DFT results

HSE06 predicts that a silicon-on-hafnium substitution complexed with the fluorine interstitial in m-HfO2 (remark: the host may rearrange around Si_Hf–F_i(0); Si_Hf–F_i can rearrange into a lower defect) has a net spin moment (charge 0) of 1 μB.